Task: estimate the rev-vdW-DF2 result for an adatom of Nb on free-standing monolayer 2H-MoS2 (remark: the same atoms are lower as another defect; not checked against measurements).
Answer: binding energy of the free neutral atom to the sheet (positive if bound) 2.98 eV